Simulation summary

YTiNO₂ (No. 24); DFT-HSE06; calculated energy band gap: 2.51 eV
SbS₂ (No. 5), constrained to the AsS₂ lattice; DSH; calculated energy band gap: 1.16 eV